Computed values

Crystal, Method, Remark, Transition-state Mo–I bond length for the bond being broken [Å], "q_ads(TS), net Bader charge [e]", ZPE(TS) − ZPE(reactant state) [eV]
the reaction MoOI3* → MoOI2* + I* on Si-terminated tetragonal MoSi2(112), rev-vdW-DF2, "the saddle has no imaginary mode on a rigid slab; the barrier may be too low, as DFT didn't follow the whole path", 3.92, -2.09, 0.00